Calculations on the 6-cation-layer free-standing (0001) slab of hexagonal wurtzite GaN (P63mc) (2×2 lateral cell of 35 Å², positive face decorated with OH⁻ and negative face with H⁺, 3 per face per cell) with r2SCAN+rVV10 (remark: the same calculation in HSE06 missed its lab check; sensitive to the arrangement of H; the k-mesh can miss a band edge) yield a bulk-referenced IP on the positive side of the polarization of 6.98 eV and an ionisation energy from the bulk band edge (polarisation's negative face) of 4.27 eV.
Calculations on S vacancy in freestanding monolayer 1T-SnS2 with r2SCAN+rVV10 (remark: not checked against measurements) yield an E_f^0 referenced to α-sulfur of 2.10 eV, a defect formation energy in the neutral charge state, Sn-rich limit of 1.41 eV and a defect formation energy in the neutral charge state, S-rich limit of 2.10 eV.
Calculations on the aqueous cleavage of the Si-O bond of Si(OH)3-OSi(OH)3 (a cluster model of SiO2) by OH⁻ (no further explicit waters, etchant at 1 mol/L, associative path) with ωB97M-V/C-PCM//B3LYP-D4 (remark: this method missed its lab check; the change with temperature is unreliable; with so few waters the separated reactants lie too high, so the etchant seems too reactive) yield a common logarithm of the transition-state theory (TST) rate per bond per second in 1 molar etchant at 80 °C of 6.7.
With LDA, we obtain for a 4-layer MoS2 nanosheet with AbA–BcB–AbA–BcB interlayer registry (stacking read from the bottom up, capitals denote anions, perpendicular displacement field D/ε0, positive from bottom to top, ions clamped, steps taken as upper minus lower vacuum with the bare field's potential drop subtracted) (remark: not checked against measurements) an electrostatic potential difference at 2 V/nm (above minus below, excluding the applied field's own drop) of 4082.7 mV.